First-principles data

[PBEsol] FeO3Sb (space group R3c, No. 161), +0.75% [11-20]/[0001] shear strain: net moment = 0.00 μB/atom
[rVV10] MoSe2Te2W (space group P-6m2, No. 187) (remark: doubtful: it includes the strain energy of another functional's geometry): energy of formation = -0.25 eV/atom
[PBE+D3(BJ)] SSeW (space group P-6m2, No. 187): lattice constant a = 3.214 Å, lattice constant c = 12.47 Å, density = 8.780 g/cm³, mean distance to the nearest neighbour = 2.473 Å, shortest distance from S to its first shell of neighbours = 2.421 Å, longest distance from S to its first shell of neighbours = 2.421 Å
[r2SCAN] AgIn3 (space group P-6m2, No. 187) (remark: doubtful: it includes the strain energy of another functional's geometry): energy of formation = 0.03 eV/atom
[LAK] O6Sr2VZr (space group P4/mmm, No. 123) (remark: doubtful: it includes the strain energy of another functional's geometry): energy of formation = -3.33 eV/atom
[MACE-MPA-0 (machine-learned potential)] MoTa (space group Cmmm, No. 65): lowest optical phonon at the zone centre (negative if imaginary) = 160.0 cm⁻¹
[PBE+U] O8Rb3ScV2 (space group P-3m1, No. 164): lattice constant a = 5.927 Å, lattice constant c = 7.950 Å
[PBE] ordered InP0.8As0.2 (space group R3m, No. 160), biaxial ε∥ = -1.5%, (0001) plane: lattice constant a = 4.182 Å, lattice constant c = 52.44 Å, density = 4.848 g/cm³, mean distance to the nearest neighbour = 2.574 Å, shortest distance from In to its first shell of neighbours = 2.568 Å, longest distance from In to its first shell of neighbours = 2.665 Å